r²SCAN+rVV10 on rescaled PBEsol geometries predicts that cleavage through a sheet of Pt on Co sites in the (0001) plane of Co (cobalt) [P6<sub>3</sub>/mmc, hexagonal] (Γ_Pt = 4.78 nm⁻² (1 per 4 primitive 2D cells), cell charge q = 0, cleaved between atomic planes spaced by 1.98 Å) (remark: not checked against measurements) has a change in the work of rigid separation from the pure host value, per platinum atom of -0.50 eV, a peak tensile stress in unrelaxed cleavage, approximated by the stress at PBEsol's peak-stress opening of 33.8 GPa and a relative shift of the maximum traction from the pure-crystal value, estimated at the opening of maximum traction in PBEsol of -8.3 %.

DFT (r2SCAN) gives cleavage through a sheet of Pt on Ir sites in the (111) plane of Ir [Fm-3m] (3.91 Pt per nm² or 1 per 4 primitive cells of the plane, neutral cell, cut between atomic planes 2.22 Å apart) (remark: not checked against measurements) a change in the work of rigid separation from the pure host value, per platinum atom of -0.55 eV, a theoretical cohesive strength for rigid-block separation of 39.3 GPa and a change in peak cohesive stress (σ<sub>max</sub> − σ<sub>max</sub>,pure)/σ<sub>max</sub>,pure of -7.4 %.